DFT results

crystal  space group  case  theory  electronic density of states near the Fermi level (within about 0.4 eV) [states/eV per atom]
Hf3Zr3MnSn2  P-62m  As substituting for Sn, 25% As  rev-vdW-DF2  1.007
triniobium octabromide  -  point defect V_Br⁰ (site 3 of 4) in a sheet, 33-atom supercell  rev-vdW-DF2  0.281